Simulation summary

With rVV10, we obtain for VSnS3Te (space group P3m1, no. 156) a density of states within about 0.4 eV of the Fermi level of 0.476 states/eV per atom, a spin polarisation near the Fermi level of 69.21 % and a largest spin moment on one atom of 1.240 μB.